With HSE06 on r2SCAN geometries, we obtain for an O atom (bonded to 1 In, 1 Ga and 1 Zn; 3.06 Å from the defect) at an O vacancy holding one H (charge -1; as H on metal; the missing O was bonded to 2 Ga and 2 Zn; nearest metals Ga at 1.8 Å, Zn at 2.5 Å, Ga at 2.9 Å, In at 3.3 Å and Zn at 3.5 Å) in amorphous InGaZnO4 of low density (5.24 g/cm³) (remark: such values missed their lab check; a learned potential made the glass; it may ionize in a larger cell; metals trap two of the electrons, and in HSE06 such forms are almost never as stable as charge +1; includes a lasting rearrangement of the glass) a ¹⁷O NMR quadrupolar coupling parameter C_Q of 5.12 MHz.